We ran HSE06 on rhombohedral CaYbAsCl in R3m and found that its calculated E<sub>g</sub>^dir is 1.50 eV, its calculated SOC-corrected band gap is 0.86 eV and its calculated minimum direct band gap with spin-orbit coupling is 0.97 eV.
We ran HSE06 on NpIBr₆ in C2/m, monoclinic and found that its calculated E<sub>g</sub>^dir is 1.68 eV.
When UBi₂AgS₆ in R3, rhombohedral is calculated with r²SCAN+rVV10, the calculated E<sub>g</sub>^dir is 1.42 eV and the calculated SOC-corrected band gap is 0.96 eV.
When YSc3O6 in P21/m is calculated with GW (G0W0 from r²SCAN), the calculated E<sub>g</sub>^dir is 4.91 eV, the Z factor at the valence band edge is 0.77, the quasiparticle weight at the conduction band minimum is 0.81, the calculated SOC-corrected band gap is 4.91 eV and the calculated minimum direct band gap with spin-orbit coupling is 4.91 eV.
We ran HSE06 on monoclinic Cs<sub>2</sub>RuI<sub>2</sub>F<sub>4</sub> in C2/m and found that its calculated E<sub>g</sub>^dir is 1.73 eV.
When Ba2MgBiSb in Cmc21 is calculated with HSE06, the calculated E<sub>g</sub>^dir is 1.28 eV, the calculated SOC-corrected band gap is 0.82 eV and the calculated minimum direct band gap with spin-orbit coupling is 0.91 eV.
When rhombohedral KBe<sub>2</sub>CrF<sub>8</sub> in R-3 is calculated with HSE06, the calculated E<sub>g</sub>^dir is 6.06 eV.
We ran HSE06 on monoclinic CsAlP<sub>2</sub>Se<sub>3</sub>S<sub>4</sub> in C2 and found that its calculated E<sub>g</sub>^dir is 2.95 eV and its calculated SOC-corrected band gap is 2.93 eV.
When VSe2O6 in P4cc is calculated with HSE06, the calculated E<sub>g</sub>^dir is 3.36 eV.
We ran HSE06 on Rb2IrBrCl5 in I4mm and found that its calculated E<sub>g</sub>^dir is 1.38 eV.
We ran GW (G0W0 from r²SCAN) on monoclinic Sr<sub>2</sub>Hf<sub>3</sub>O<sub>8</sub> in C2/m and found that its calculated E<sub>g</sub>^dir is 6.97 eV, its Z factor at the valence band edge is 0.78, its quasiparticle weight at the conduction band minimum is 0.83, its calculated SOC-corrected band gap is 6.75 eV and its calculated minimum direct band gap with spin-orbit coupling is 6.95 eV.
When Rb2CaEuSb2 in P-4m2 is calculated with HSE06, the calculated E<sub>g</sub>^dir is 1.98 eV.
When orthorhombic NbO(AsO<sub>4</sub>) in Pnma is calculated with HSE06, the calculated E<sub>g</sub>^dir is 3.96 eV and the calculated SOC-corrected band gap is 3.95 eV.
When monoclinic Fr<sub>3</sub>TiTe<sub>3</sub> in C2/m is calculated with r²SCAN+rVV10, the calculated E<sub>g</sub>^dir is 0.69 eV and the calculated SOC-corrected band gap is 0.68 eV.
When tetragonal ordered Cs<sub>0.5</sub>Na<sub>0.5</sub>H in P4/nmm is calculated with HSE06, the calculated E<sub>g</sub>^dir is 4.05 eV and the calculated SOC-corrected band gap is 3.69 eV.
When CsScVBr6 in P312 is calculated with HSE06, the calculated E<sub>g</sub>^dir is 3.29 eV.
When KAgFe2Br8 in P-3 is calculated with HSE06, the calculated E<sub>g</sub>^dir is 2.43 eV.
We ran r²SCAN on orthorhombic NaEuTiNbO<sub>6</sub>F in Imma and found that its calculated E<sub>g</sub>^dir is 0.45 eV.
When trigonal CaRhRuO<sub>6</sub> in P-31c is calculated with HSE06, the calculated E<sub>g</sub>^dir is 1.28 eV.
We ran HSE06 on cubic ordered In<sub>1.5</sub>Ga<sub>0.5</sub>F<sub>3</sub> in Fm-3m and found that its calculated E<sub>g</sub>^dir is 2.93 eV and its calculated SOC-corrected band gap is 2.91 eV.
We ran r²SCAN+U on quadruple perovskite HoCu₃Fe₄O₁₂ (remark: 4f levels left out) and found that its calculated E<sub>g</sub>^dir is 0.95 eV.
When UTl₂Br₂Cl₄ in C2/m, monoclinic is calculated with HSE06, the calculated E<sub>g</sub>^dir is 3.18 eV.
We ran HSE06 on CsNa2Cu3P2 in R-3m and found that its calculated E<sub>g</sub>^dir is 1.13 eV and its calculated SOC-corrected band gap is 1.12 eV.
We ran HSE06 on trigonal Cs<sub>2</sub>PtAs<sub>2</sub>S<sub>6</sub> in P-3 and found that its calculated E<sub>g</sub>^dir is 2.12 eV, its calculated SOC-corrected band gap is 1.62 eV and its calculated minimum direct band gap with spin-orbit coupling is 2.17 eV.